DFT results

r2SCAN run on Ba-Sr-Hg-Ga compound Ba₂Sr₂Hg₃Ga in Pm, superlattice with 2/2 periodicity finished: theoretical density = 6.714 g cm⁻³, mean nearest-neighbour distance = 3.313 Å, a-axis length = 8.510 Å, b-axis lattice constant = 5.201 Å, c-axis lattice parameter = 12.53 Å, β (conventional cell) = 90.83 degrees
r2SCAN+D3(BJ) run on ZrTiSe2S2 in Cm, 1 + 1 superlattice finished: theoretical density = 4.474 g cm⁻³, mean nearest-neighbour distance = 2.500 Å, a-axis length = 13.42 Å, b-axis lattice constant = 3.607 Å, c-axis lattice parameter = 6.248 Å, β (conventional cell) = 117.6 degrees